Calculated properties

PBEsol gives ScAl₅N₆ (space group C2/m) (uniaxially strained by +2% along [010]) a maximum distance from Sc to its first-shell neighbors of 2.162 Å and an average transverse strain of -0.325 %.
PBEsol gives MgScGe₂ (space group Amm2) (biaxially strained by +1.6% in the (001) plane) a maximum distance from Sc to its first-shell neighbors of 3.002 Å and an out-of-plane strain ε⊥ for the (001) orientation of -0.701 %.
PBEsol gives monoclinic Na₃ScF₆ (biaxially strained by -2% in the (001) plane) a maximum distance from Sc to its first-shell neighbors of 2.027 Å and an out-of-plane strain ε⊥ for the (001) orientation of 1.895 %.
PBEsol predicts that wolframite-type ScTaO4 (space group P2/c) (-1.5% biaxial strain in the (001) plane) has a maximum distance from Sc to its first-shell neighbors of 2.133 Å and an out-of-plane strain ε⊥ for the (001) orientation of 1.272 %.
LDA gives Sc₂ZrAs₂Se₂ (space group Pmmm) (biaxially strained by -1% in the (001) plane) a maximum distance from Sc to its first-shell neighbors of 2.661 Å and an out-of-plane strain ε⊥ for the (001) orientation of 0.265 %.
PBE gives Sc₈P₃I₃ (space group C2/m) (uniaxially strained by -0.5% along [001]) a maximum distance from Sc to its first-shell neighbors of 3.309 Å and an average transverse strain of 0.142 %.
PBE predicts that Sc₂InN₃ (space group Immm) (under 4 GPa) has a maximum distance from Sc to its first-shell neighbors of 2.280 Å and a relative change in volume ΔV/V0 of -2.055 %.
LDA predicts that YSc₂N₃ (space group C2/m) (uniaxially strained by +0.75% along [010]) has a maximum distance from Sc to its first-shell neighbors of 2.292 Å and an average transverse strain of -0.151 %.
PBE gives YSc₆InN₈ (space group Pmm2) (biaxially strained by +1.5% in the (001) plane) a maximum distance from Sc to its first-shell neighbors of 2.351 Å and an out-of-plane strain ε⊥ for the (001) orientation of -0.698 %.
PBE gives ordered YScAl₀.₅In₁.₅N₄ (space group P2) (uniaxially strained by +0.75% along [001]) a maximum distance from Sc to its first-shell neighbors of 2.346 Å and an average transverse strain of -0.172 %.